r2SCAN+rVV10//rev-vdW-DF2 run on the reaction (CH3)3CNH2* → (CH3)3CNH* + H* on Mo(110) precovered with 10.7 F per nm², 1.12 nm² cell (remark: the same calculation in rev-vdW-DF2 missed its lab check on clean surfaces' barriers; the layer has a lower arrangement that the search missed; the layer rearranges into a higher form than its reference, and a lower one may exist; any barrier to entering the layer is left out) finished: TS energy vs. gas-phase reactant = -0.58 eV
RPBE//rev-vdW-DF2 run on Ru(acac)3* -> Ru(CH₃C(O)CHC(CH₂)O)(acac)2* + H* on Ru(101̄5), O precoverage 5.9 per nm², 1.69 nm² cell, acac: acetylacetonate (remark: the layer rearranges into a higher form than its reference, and a lower one may exist; the search may have missed a lower arrangement of the layer) finished: TS energy vs. gas-phase reactant = 2.26 eV, transition-state energy relative to that on the clean surface, both referenced to the gas phase = 2.97 eV